DFT results

Formula & Space group & Functional & Remark & Energy of formation [eV/atom] \\
\hline
HfTiV2O8 & P2, No. 3 & r2SCAN & doubtful: it includes the strain energy of another functional's geometry & -3.08 \\